| compound | case | functional | remark | core-level Ti 2p3/2 binding-energy shift (relative to the substrate's own line) [eV] |
|---|---|---|---|---|
| pristine TiN (100) facet | surface Ti atom (bonded to 5 N, and to O of the adsorbate; 0.2 Å above the adsorbate-free surface's top heavy atom) beside intact adsorbed MeCHO, coverage 0.86 × 10¹⁴ cm⁻² | PBEsol ΔSCF on r2SCAN+rVV10 geometries | its lab check passed, but had no case like this | 0.62 |